Within optB88-vdW//rev-vdW-DF2, the reaction cyclo[C(C(C)(CH2))CHCHC(CO)CHCH]* → cyclo[C(CC)CHCHC(CO)CHCH]* + CH2* on Ru(10-11) (remark: the same calculation in rev-vdW-DF2 missed its lab check) is found to have a transition-state energy relative to the adsorbed reactant of 1.06 eV.
Within rev-vdW-DF2, the reaction SiH3OH* → SiH3* + OH* on Mo(110) (remark: this method missed its lab check; it probably has a faster way to split) is found to have a transition-state energy relative to the adsorbed reactant of 0.61 eV and a transition-state energy relative to the gas-phase reactant of -1.97 eV.